DFT results

r2SCAN run on bismuth selenide bromide, neutral Bi-on-Br antisite defect in a sheet, calculated in a cell of 36 atoms finished: computed maximum gap around the Fermi energy = 0.884 eV, computed highest occupied to lowest unoccupied eigenvalue gap = 0.884 eV
r2SCAN run on SrIr2B2 (Fddd), neutral Ir vacancy, 30-atom cell finished: average outward breathing displacement of the defect's nearest neighbours = 0.165 Å, displacement d_max of the most displaced host atom = 0.372 Å
vdW-DF3-opt1 run on Y4C2Te (R-3m), (11-20) surface, 9.2 Å film finished: WF = 3.40 eV
PBEsol run on ZrSnS₄ (Imma) (remark: without LO-TO splitting) finished: highest optical phonon frequency at Γ = 327 cm^-1
HSE06 run on thortveitite-type scandium digermanate finished: cell length a = 6.544 Å, unit-cell edge length b = 8.719 Å, cell parameter along the c axis = 4.923 Å, ∠(a, c) of the conventional cell = 102.7 °
HSE06 run on RbKNaCuF₆ (F-43m) finished: max. atomic spin moment m_s = 1.244 μB
PBEsol run on CaZnPH(11-20) surface (P6₃mc), film 6.0 angstroms in thickness finished: conduction band minimum below the vacuum level = 3.26 eV
SOGGA run on Ta₄Pt₄SiGe₃ (Cm) finished: DOS within ~0.4 eV of E_F = 0.340 states/eV per atom, mixing enthalpy with respect to P21/m TaPtGe and P21/m TaPtSi = 5.160 meV atom⁻¹
BEEF-vdW run on CdHg₄S₂Se₃(100) surface (Imm2), film 8.5 angstroms in thickness finished: conduction band minimum below the vacuum level = 4.99 eV
PBEsol run on InAlBSb₃(010) surface (Cm), film 4.2 angstroms in thickness finished: conduction band minimum below the vacuum level = 3.81 eV
LDA run on Ca5As4P4 (C2/m) finished: CBM effective mass = 0.47 m₀
LDA run on Sc6Zn5Sn (Cmmm), (010) surface, 14.2 Å film finished: DOS within ~0.2 eV of E_F = 1.074 states/eV per atom
LDA run on Ba₅Ca(110) surface (Amm2), film 9.1 angstroms in thickness (remark: doubtful: it includes the strain energy of another functional's geometry) finished: specific surface energy = 0.52 J m-2
r2SCAN run on Ga₂Al₃PAs₄ (Imm2), neutral Al-on-Ga antisite defect (next to 4 As), calculated in a cell of 30 atoms finished: computed maximum gap around the Fermi energy = 1.774 eV, computed highest occupied to lowest unoccupied eigenvalue gap = 1.774 eV
vdW-DF3-opt1 run on ZrPd₂Cu(100) surface (Pmmn), film 9.1 angstroms in thickness finished: WF = 4.60 eV
HSE06 run on Mn4CrO8 (C2/m), neutral Mn interstitial, 26-atom cell, from the pure elements (remark: not the ground state; doubtful: it includes the strain energy of another functional's geometry) finished: formation energy = -3.14 eV